First-principles data

Q: What does LDA give for Ca2SnTe3 [P-3m1]?
A: The average electron effective mass is 0.42 m_e.

Q: What does GLLB-SC give for hexagonal Ga4SiC4 [P6_3mc]?
A: The average electron effective mass is 0.29 m_e.

Task: estimate the r²SCAN result for tetragonal SiS2 (at 1.5 GPa).
Answer: average electron effective mass 0.47 m_e

Task: estimate the rVV10 result for C4H6N2S3 [P21/c].
Answer: average electron effective mass 2.92 m_e

Task: estimate the r2SCAN+rVV10 result for rhombohedral MgZnPbMnO6 [R3].
Answer: average electron effective mass 0.86 m_e

Q: What does HSE give for Ba2ZnS3 [Pnma] (-0.8% biaxial strain in the (001) plane)?
A: The average electron effective mass is 0.54 m_e.

Q: What does r2SCAN+D3(BJ) give for triclinic C7H5NTe5 [P-1] (remark: doubtful: the gap is so narrow that the bands may be inverted)?
A: The average electron effective mass is 1.11 m_e.

Q: What does GGA-PBEsol give for Ca2GeF8 [C2/m] (on the lattice of Sr2GeF8)?
A: The average electron effective mass is 0.72 m_e.

Task: estimate the rVV10 result for triclinic C10H9BrN2O [P-1].
Answer: average electron effective mass 3.05 m_e

Q: What does PBEsol+D3 give for wurtzite AlAs?
A: The average electron effective mass is 0.29 m_e.
Experimentally, AlAs (zincblende, F-43m) has an electron mass of 0.35 m_e (300 K).

Task: estimate the GGA-PBEsol result for orthorhombic MgCd4Zn2Te7 [Imm2] (+2% uniaxial strain along [100]).
Answer: average electron effective mass 0.08 m_e

Task: estimate the LDA result for tetragonal CsKCa2P2 [P4mm].
Answer: average electron effective mass 0.28 m_e

Q: What does GGA-PBEsol give for trigonal GaAlSb2 [P3m1] (remark: doubtful: the gap is so narrow that the bands may be inverted)?
A: The average electron effective mass is 0.07 m_e.

Q: What does GAM give for trigonal LaBiCu2O4 [P-3m1]?
A: The average electron effective mass is 0.96 m_e.

Task: estimate the PBEsol+D3(BJ) result for orthorhombic AlGaS2Se [Cmc2_1] (+1.6% biaxial strain in the (010) plane, other dimensions held).
Answer: average electron effective mass 0.43 m_e

Task: estimate the r²SCAN result for orthorhombic HfO2 [Pmn2_1] (+2.25% shear strain between [100] and [010]).
Answer: average electron effective mass 1.09 m_e

Task: estimate the GGA-PBEsol result for Ag2MgI4 [Cmmm].
Answer: average electron effective mass 0.26 m_e

Task: estimate the HSE06+D3(BJ) result for trigonal SnW3S7Te [P3m1].
Answer: average electron effective mass 0.36 m_e

Q: What does GGA-PBEsol give for monoclinic LaY3Ge2Mo2O16 [C2] (+3% biaxial strain in the (010) plane) (remark: doubtful)?
A: The average electron effective mass is 2.45 m_e.

Task: estimate the GGA-PBEsol result for orthorhombic BaCaTi2O6 [Amm2].
Answer: average electron effective mass 0.67 m_e

Task: estimate the LDA result for triclinic CH7F5N6O2S [P-1] (at 1 GPa).
Answer: average electron effective mass 4.91 m_e

Q: What does r²SCAN give for triclinic C14H10N4O4 [P-1] (-2.4% uniaxial strain along [100], other dimensions held)?
A: The average electron effective mass is 3.42 m_e.

Task: estimate the r²SCAN result for tetragonal NaPbSeF [P4/nmm].
Answer: average electron effective mass 0.36 m_e

Task: estimate the HSE result for hexagonal KErS2 [P6_3/mmc].
Answer: average electron effective mass 0.54 m_e